DFT results

compound	space group	case	method	workfunction [eV]
Rh2CaSi2	#139	(103) surface	r²SCAN	3.96
Ni2BaGe2	#139	(102) surface, without spin polarization	r²SCAN	3.79
tetragonal Nb5Ge3	-	(211) surface	r²SCAN	4.26
Zn2Y2Te	#166	(01-12) surface	r²SCAN	3.66
BiSnLa	#63	(021) surface	r2SCAN+rVV10	4.35
GaV5C2	#71	(010) surface	r²SCAN	3.62
Rh3Zr2Hf	#71	(001) surface	r2SCAN+rVV10	4.02
SrPdCu	Imma	(011) surface	r²SCAN	2.67
C15 Ni2Hf	-	(331) surface, without spin polarization	GGA-PBEsol	4.04
ZrRhCu2	I4/mmm	(110) surface	r2SCAN+rVV10	4.57
Fe7Mn6	#2	(100) surface	r²SCAN	4.03
CoZrHfAs	#11	(100) surface	r²SCAN	4.15
Ta2N	#136	(201) surface	r²SCAN	3.65
Cd2KSb2	#139	(001) surface	r2SCAN+rVV10	2.95
Ir3Si2	#164	(10-11) surface	r²SCAN	5.09
WCr2	I4/mmm	(101) surface, no spin	r²SCAN	4.24